a-SiO2, one Cl2 molecule, passing through a ring of 8 Si and 8 O at one periodic cell's bottleneck, centred 2.08 Å from the nearest atom of the undisturbed structure, closest contact 2.78 Å between Cl of the gas and O of the glass; rev-vdW-DF2 on r2SCAN+rVV10 geometries (remark: not checked against measurements; a learned potential made the glass); ETS − E_gas for permeation (TS: highest point of the easiest path through the glass, gas: free-gas reference state) 1.26 eV; activation energy for diffusion, from the most stable site to the top of the easiest path through the glass 1.60 eV